| Formula | Symmetry | Case | Method | Result |
|---|---|---|---|---|
| 2H-SSeW | P63mc | +1% biaxial strain in the (0001) plane | PBE+D3(BJ) | lattice parameter a 3.247 Å; c 12.39 Å; crystal density 8.652 g/cm³; mean NN distance 2.458 Å; minimum first-shell distance around S 2.419 Å; maximum first-shell bond length around sulfur 2.419 Å |
| Sm2Co12Ni9B6 | Fm-3m | - | PBE | lattice parameter a 10.70 Å |
| monoclinic ordered Ta0.5Nb0.5As0.25P0.75 | C2 | - | PBEsol | lattice parameter a 4.735 Å; unit-cell edge length b 11.36 Å; c 4.734 Å; crystal density 9.330 g/cm³; mean NN distance 2.523 Å; interaxial angle β in the conventional cell 90.23 ° |
| monoclinic CuGaI4 | P2/m | at 1.5 GPa | r2SCAN+D3(BJ) | lattice parameter a 6.484 Å; unit-cell edge length b 3.966 Å; c 6.822 Å; crystal density 6.066 g/cm³; mean NN distance 2.768 Å; minimum first-shell distance around Cu 2.791 Å |
| orthorhombic Cs2Pd2PtS4 | Fmmm | - | r2SCAN | lattice parameter a 6.304 Å; unit-cell edge length b 10.91 Å; c 14.21 Å; crystal density 5.447 g/cm³; mean NN distance 2.656 Å |
| CuAu-ordered GaAs0.5P0.5 | - | - | PBEsol | lattice parameter a 3.923 Å; c 5.545 Å; crystal density 4.775 g/cm³; mean NN distance 2.388 Å; minimum first-shell distance around As 2.431 Å; maximum first-shell bond length around arsenic 2.431 Å |
| monoclinic ordered Cd0.5Hg0.25Zn0.25Se | Cm | +2% biaxial strain in the (001) plane | PBE | lattice parameter a 14.57 Å; unit-cell edge length b 4.388 Å; c 7.338 Å; crystal density 5.822 g/cm³; mean NN distance 2.600 Å; minimum first-shell distance around Hg 2.722 Å |
| orthorhombic EuGeN2 | Cmce | - | PBE+U | lattice parameter a 5.726 Å; unit-cell edge length b 11.83 Å; c 7.290 Å |